Calculated properties

1. gaseous SiF(NHMe), name: fluoro(methylamido)silicon: ωB97X-D3(BJ) ZPE 1.578 eV, harmonic frequency of the softest vibrational mode 145 cm⁻¹, highest harmonic vibrational frequency 3602 cm⁻¹
2. gaseous ZnCl2⁻, doublet, anion of: zinc dichloride: ωB97X-D3(BJ) ZPE 0.042 eV
3. gaseous WS2⁺, doublet, cation of: tungsten disulfide: ωB97X-D3(BJ) ZPE 0.090 eV
4. gaseous Pd(PMe3), name: (trimethylphosphine)palladium: ωB97X-D3(BJ) ZPE 3.135 eV
5. gaseous P(NMe2), name: (dimethylamido)phosphorus: ωB97X-D3(BJ) ZPE 2.271 eV
6. gaseous MoCp2⁻, doublet, anion of: bis(cyclopentadienyl)molybdenum: ωB97X-D3(BJ) ZPE 4.482 eV
7. gaseous SO2Br2⁺, doublet, cation of: dibromodioxosulfur: ωB97X-D3(BJ) ZPE 0.306 eV, harmonic frequency of the softest vibrational mode 166 cm⁻¹, highest harmonic vibrational frequency 1553 cm⁻¹
8. gaseous IrF2(NH2)⁻, doublet, anion of: amidodifluoroiridium: ωB97X-D3(BJ) ZPE 0.787 eV, harmonic frequency of the softest vibrational mode 53 cm⁻¹, highest harmonic vibrational frequency 3528 cm⁻¹
9. gaseous SnCl(OMe), name: chloro(methoxo)tin: ωB97X-D3(BJ) ZPE 1.161 eV, harmonic frequency of the softest vibrational mode 50 cm⁻¹, highest harmonic vibrational frequency 3115 cm⁻¹
10. gaseous B(vinyl)⁺, doublet, cation of: vinylboron: ωB97X-D3(BJ) ZPE 1.164 eV, harmonic frequency of the softest vibrational mode 228 cm⁻¹, highest harmonic vibrational frequency 3254 cm⁻¹
11. gaseous Mo(CO)(PH3)⁺, sextet, cation of: carbonyl(phosphine)molybdenum: ωB97X-D3(BJ) ZPE 0.936 eV, harmonic frequency of the softest vibrational mode 41 cm⁻¹, highest harmonic vibrational frequency 2539 cm⁻¹
12. gaseous SnCl3(dmae), name: trichloro(2-dimethylaminoethoxo)tin: ωB97X-D3(BJ) ZPE 4.120 eV
13. gaseous AlHEt⁻, singlet, anion of: ethylhydridoaluminium: ωB97X-D3(BJ) ZPE 1.849 eV
14. gaseous PFCl⁻, singlet, anion of: chlorofluorophosphorus: ωB97X-D3(BJ) ZPE 0.083 eV
15. gaseous BH(NEt2)⁻, singlet, anion of: (diethylamido)hydridoboron: ωB97X-D3(BJ) (remark: the ion is at best metastable) ZPE 4.063 eV
16. gaseous PH2I, name: iodophosphine: ωB97X-D3(BJ) ZPE 0.496 eV
17. gaseous Ir(OH)⁻, quartet, anion of: hydroxoiridium: ωB97X-D3(BJ) (remark: a ground state's spin is unsure) ZPE 0.309 eV
18. gaseous SiHBr2I⁻, doublet, anion of: dibromoiodosilane: ωB97X-D3(BJ) ZPE 0.299 eV, harmonic frequency of the softest vibrational mode 52 cm⁻¹, highest harmonic vibrational frequency 2189 cm⁻¹
19. gaseous Ni(CO)3(NMe3)⁻, doublet, in loosely held pieces, anion of: tricarbonyl(trimethylamine)nickel: ωB97X-D3(BJ) ZPE 3.929 eV
20. gaseous CdO⁻, doublet, anion of: cadmium monoxide: ωB97X-D3(BJ) ZPE 0.023 eV, harmonic vibrational wavenumber 377 cm⁻¹
21. gaseous AuCl(PF3)⁻, doublet, anion of: chloro(trifluorophosphine)gold: ωB97X-D3(BJ) ZPE 0.259 eV, harmonic frequency of the softest vibrational mode 72 cm⁻¹, highest harmonic vibrational frequency 810 cm⁻¹
22. gaseous RhCl(CO)⁻, doublet, anion of: carbonylchlororhodium: ωB97X-D3(BJ) ZPE 0.242 eV, harmonic frequency of the softest vibrational mode 71 cm⁻¹, highest harmonic vibrational frequency 2009 cm⁻¹
23. gaseous Y(iPr-fmd)2⁺, singlet, cation of: bis(N,N'-diisopropylformamidinato)yttrium: ωB97X-D3(BJ) ZPE 11.841 eV
24. gaseous Mg(vinyl)Cl, name: chloro(vinyl)magnesium: ωB97X-D3(BJ) ZPE 1.159 eV, harmonic frequency of the softest vibrational mode 69 cm⁻¹, highest harmonic vibrational frequency 3170 cm⁻¹
25. gaseous HfCl(NH2)3, name: triamidochlorohafnium: ωB97X-D3(BJ) ZPE 2.050 eV
26. gaseous W(CO)4(PF3)⁺, doublet, cation of: tetracarbonyl(trifluorophosphine)tungsten: ωB97X-D3(BJ) ZPE 1.178 eV
27. gaseous SeH(NHMe)⁻, doublet, in loosely held pieces, anion of: hydrido(methylamido)selenium: ωB97X-D3(BJ) ZPE 1.534 eV, harmonic frequency of the softest vibrational mode 57 cm⁻¹, highest harmonic vibrational frequency 3290 cm⁻¹
28. gaseous BF(OH)2⁺, doublet, cation of: fluorodihydroxyborane: ωB97X-D3(BJ) ZPE 0.894 eV, harmonic frequency of the softest vibrational mode 178 cm⁻¹, highest harmonic vibrational frequency 3680 cm⁻¹
29. gaseous SiCl(NMe2)2⁻, singlet, anion of: chlorobis(dimethylamido)silicon: ωB97X-D3(BJ) ZPE 4.511 eV
30. gaseous AsI3, name: arsenic triiodide: ωB97X-D3(BJ) ZPE 0.064 eV
31. gaseous MoCpMe, name: (cyclopentadienyl)(methyl)molybdenum: ωB97X-D3(BJ) ZPE 3.195 eV
32. gaseous W(CO)(N2), name: carbonyl(dinitrogen)tungsten: ωB97X-D3(BJ) (remark: a ground state's spin is unsure) ZPE 0.415 eV, harmonic frequency of the softest vibrational mode 44 cm⁻¹, highest harmonic vibrational frequency 2317 cm⁻¹